First-principles data

PET-MAD-S 1.6 (machine-learned potential) gives Ti5Ru4Al in P4/mmm a volume of 14.8 Å³/atom.

r2SCAN predicts that Rh$_6$WV in P$\bar{6}$m2, hexagonal has a lattice constant a of 5.426 angstrom and a c-axis length of 4.311 angstrom.

r2SCAN predicts that PbZnCa in P6$_3$mc, hexagonal has a density of states N(E) averaged over approximately E$_F$ ± 0.2 eV of 0.098 states/eV per atom.

PBEsol predicts that Nb replacing U (Nb$_\text{U}$) in cesium uranate (Cs$_2$UO$_4$) in I4/mmm, tetragonal (1 of 5 replaced) has a net spin magnetic moment per cell of 1 μB and a maximum atom-resolved spin moment of 0.113 μB.

HISS predicts that a neutral Au monovacancy (V$_\text{Au}$) (next to 8 Au and 4 Zn) in Zn$_4$Ag$_4$Au$_5$ in P$\bar{1}$, triclinic (26-atom simulation cell) has a density of states N(E) averaged over approximately E$_F$ ± 0.4 eV of 0.262 states/eV per atom.

r2SCAN gives Ru$_3$Ta in P6$_3$/mmc, hexagonal a theoretical VBM–CBM gap of 0.00 eV.

PBEsol gives Pd$_3$V$_2$ in Cmcm, orthorhombic a formation enthalpy of -0.21 eV/atom.

r²SCAN+D3(BJ) predicts that a neutral W monovacancy (V$_\text{W}$) (next to 2 S and 4 Se) in W$_3$TaS$_5$Se$_3$ in Pm, monoclinic (24-atom simulation cell) has a mean outward displacement of first-shell atoms from the defect site of 0.068 angstrom and a maximum host-atom displacement of 0.480 angstrom.

r2SCAN predicts that neutral antisite Ni on the Si sublattice (Ni$_\text{Si}$) (next to 2 Co, 5 Ni and 6 Si) in Ni$_3$CoSi$_4$ in R3, rhombohedral (32-atom simulation cell) has a mean outward displacement of first-shell atoms from the defect site of 0.001 angstrom and a maximum host-atom displacement of 0.184 angstrom.

r2SCAN gives Au substituting for Ta (12-fold site) in Ta3B2 in P4/mbm (1 in 18) a lattice constant a of 6.182 angstrom, a c-axis length of 3.285 angstrom, a mean distance between the dopant and its 12 nearest neighbours of 2.745 angstrom and a volume change per atom of -0.058 %.

r2SCAN gives tin (Sn) in P6$_3$/mmc, hexagonal a density of states N(E) averaged over approximately E$_F$ ± 0.2 eV of 0.026 states/eV per atom.

PET-OMat-S (machine-learned potential) predicts that Sn$_2$CuAu$_7$Ag in Cm, monoclinic (remark: doubtful: the cell and its end members may not have kept one structure) has an E$_{mix}$ (ref. Au$_8$CuSn$_2$ and Ag$_8$CuSn$_2$, both C2/m) of -11.72 meV/atom.